Simulation summary

Within r²SCAN+rVV10, the band of the symmetric C-H stretch of CH3 bonded to Al (3 modes per cell) at the reacting site after the step O-SiMe3* + [AlMe2(OiPr)]2 → O-Al2Me3(OiPr)2* + SiMe4 (earlier: SiMe3(NMe2) binds at O-H and loses NMe2 as HNMe2) on α-cristobalite SiO2(101) surface with 4.9 single silanol groups per nm² (1.6 nm² surface cell) (remark: such values missed their lab check in r2SCAN+rVV10; the product may have lower forms) is found to have a harmonic wavenumber of the band's lowest mode of 2979 cm-1, a harmonic wavenumber of the band's highest mode of 2991 cm-1, a harmonic wavenumber (as seen by a field normal to the surface) of 2990 cm-1 and a harmonic wavenumber (as seen by a field parallel to the surface) of 2983 cm-1.